GGA-PBEsol predicts that a (100) film of Au5Cu (about 10 Å thick, with Zn for the outermost Au) has an average nearest-neighbor distance ⟨dNN⟩ of 2.605 Å, an out-of-plane distance between the outermost atoms of 8.066 Å and a minimum distance d_min from a substitution site to any atom in the rest of the slab of 2.589 Å.